First-principles data

formula	space group	system	functional	remark	result
orthorhombic Nd2Se2S	Pnma	-	HSE06	4f levels left out	calculated minimum direct band gap 1.17 eV; calculated band gap including spin-orbit coupling 1.06 eV
monoclinic Na3TlF6	P21/c	-	r²SCAN+rVV10	-	CBM effective mass 0.80 m_0
orthorhombic Mg3Ag8Be(001) surface	Amm2	-	learned potential, on a structure that it relaxed and DFT didn't	-	E_ads(Cl) from an ML potential on its own relaxed geometry without DFT relaxation -1.86 eV; E_ads of OH (MLIP energy and geometry, no DFT relaxation) -1.78 eV; machine-learning force field (MLFF) ΔE_ads(Cl) − ΔE_ads(OH) after MLFF relaxation with no DFT refinement -0.09 eV
tetragonal DyNbO4(001) surface	I41/a	-	band alignment (HSE06, as a correction to r²SCAN)	4f levels left out	HSE06 conduction band offset relative to InP 1.18 eV; HSE06 valence band offset (hole barrier) from InP 2.92 eV; HSE06 barrier min(Φ_e, Φ_h) for injection from InP at the most stable surface 1.18 eV
cubic PaAl3(111) surface	Pm-3m	-	r²SCAN	-	surface formation energy 1.4 J m-2
BaSrSb	I4/mmm	(112) surface	r²SCAN+rVV10	-	E_vac − E_F 2.7 eV
rhombohedral Ti4C3Se	R-3m	-	r²SCAN	-	heat of formation -1.0 eV atom⁻¹
Ca3MgO	Pm-3m	(211) surface	r²SCAN	-	E_vac − E_F 2.8 eV